Calculated properties

Calculations on the elementary step Al(CH3)3Cl* + * → Al(CH3)3* + Cl* on Mo(111) with rev-vdW-DF2 (remark: this method missed its lab check; no saddle, as the path falls straight to the products) yield an energy of the proposed path's top above the adsorbed reactant of 0.10 eV.
Calculations on the reaction Co(acac)3* → Co(acac)2* + acac* on Co/Si-terminated CoSi(100) (acac: acetylacetonate) with optB88-vdW//rev-vdW-DF2 (remark: the same calculation in rev-vdW-DF2 missed its lab check; no saddle, and the path may rise further) yield an energy of the proposed path's top above the adsorbed reactant of 0.84 eV and an energy of the proposed path's top relative to the gas-phase reactant of -1.48 eV.
With r2SCAN+rVV10//rev-vdW-DF2, we obtain for the elementary step ZnF2* + * → ZnF* + F* on Ru(0001) (remark: the same calculation in rev-vdW-DF2 missed its lab check; no saddle was found on the path) an energy of the proposed path's top above the adsorbed reactant of 0.37 eV and an energy of the proposed path's top relative to the gas-phase reactant of -1.92 eV.
Calculations on *SiHF3 → *SiF3 + *H on TaSi2(10-12) (Si-terminated) with rev-vdW-DF2 (remark: this method missed its lab check; no saddle, as the path falls straight to the products) yield an energy of the proposed path's top above the adsorbed reactant of 0.00 eV and an energy of the proposed path's top relative to the gas-phase reactant of -0.24 eV.
Calculations on *Al(C2H5)Cl → *Al(C2H5) + *Cl on Al3Ta(110) (Al-terminated) with r2SCAN+rVV10//rev-vdW-DF2 (remark: the same calculation in rev-vdW-DF2 missed its lab check; no saddle was found on the path; the top lies below the separated reactants or products) yield an energy of the proposed path's top above the adsorbed reactant of 0.42 eV.
Calculations on the reaction SiH2CH3* → SiHCH3* + H* on Si-terminated IrSi(011) (axes b < a < c) with optB88-vdW//rev-vdW-DF2 (remark: the same calculation in rev-vdW-DF2 missed its lab check; no saddle was found on the path) yield an energy of the proposed path's top above the adsorbed reactant of 0.25 eV.
With rev-vdW-DF2, we obtain for AlH(CH3)2Cl(ads) → AlH(CH3)2(ads) + Cl(ads) on Al3Sc(111) with mixed Al/Sc termination (remark: this method missed its lab check; no saddle, as the path falls straight to the products) an energy of the proposed path's top above the adsorbed reactant of 0.12 eV.
Calculations on the reaction Al(EtCp)I* → Al(EtCp)* + I* on Al/Ni-terminated NiAl(110) with RPBE//rev-vdW-DF2 (remark: no saddle was found on the path) yield an energy of the proposed path's top above the adsorbed reactant of 0.00 eV.
Calculations on scission of AlHCl* into AlCl* and H* on γ-TiAl(110) terminated by Al with r2SCAN+rVV10//rev-vdW-DF2 (remark: the same calculation in rev-vdW-DF2 missed its lab check; no saddle was found on the path; the slab's lower magnetic state isn't used) yield an energy of the proposed path's top above the adsorbed reactant of 0.09 eV.
Calculations on surface decomposition of SiBr2CH3* to SiBrCH3* + Br* on the Si termination of tetragonal-phase WSi2(112) with rev-vdW-DF2 (remark: this method missed its lab check; no saddle, as the path falls straight to the products) yield an energy of the proposed path's top above the adsorbed reactant of 0.36 eV.
Calculations on the reaction Ti(CH2)(CH3)Cp2* → Ti(CH3)Cp2* + CH2* on Al-terminated Al3Ti(110) with r2SCAN+rVV10//rev-vdW-DF2 (remark: the same calculation in rev-vdW-DF2 missed its lab check; may include the slab's own magnetism; no saddle was found on the path) yield an energy of the proposed path's top above the adsorbed reactant of 0.53 eV.
Calculations on the dissociation of SiH2N(C(CH3)(NCH3))(CH3)* into Me-amd* and SiH2* on the Ni-terminated δ-Ni2Si(100) surface (axes b < a < c) (Me-amd: N,N'-dimethylacetamidinate) with RPBE//rev-vdW-DF2 (remark: no saddle was found on the path) yield an energy of the proposed path's top above the adsorbed reactant of 0.23 eV.
Calculations on SiH3SiHSiH3* dissociation into SiH3SiH* and SiH3* on the Co/Si-terminated CoSi2(110) surface with rev-vdW-DF2 (remark: this method missed its lab check; an adsorbate has partly split; the barrier may be far too high, as the path may not begin at the reactant's lowest pose; no saddle, as the path falls straight to the products) yield an energy of the proposed path's top above the adsorbed reactant of 0.67 eV.
With rev-vdW-DF2, we obtain for the dissociation of Ir(hfac)(CO)* into Ir(CO)* and hfac* on Ir(211) (hfac: hexafluoroacetylacetonate) (remark: this method missed its lab check; no saddle was found on the path) an energy of the proposed path's top above the adsorbed reactant of 0.26 eV.
With r2SCAN+rVV10//rev-vdW-DF2, we obtain for the reaction SiH2Cl* → SiHCl* + H* on Si-terminated tetragonal MoSi2(112) (remark: the same calculation in rev-vdW-DF2 missed its lab check; no saddle, as the path falls straight to the products) an energy of the proposed path's top above the adsorbed reactant of 0.35 eV.
Calculations on Ta(NH)Cl3(ads) → Ta(NH)Cl2(ads) + Cl(ads) on ε-TaN(10-11) (N termination) with RPBE//rev-vdW-DF2 (remark: no saddle, as the path falls straight to the products) yield an energy of the proposed path's top above the adsorbed reactant of 0.18 eV.
Calculations on the reaction SiH2Br2* → SiHBr2* + H* on Si-terminated C54-TiSi2(111) with rev-vdW-DF2 (remark: this method missed its lab check; no saddle, as the path falls straight to the products; the top lies below the separated reactants or products) yield an energy of the proposed path's top above the adsorbed reactant of -0.02 eV and an energy of the proposed path's top relative to the gas-phase reactant of -0.61 eV.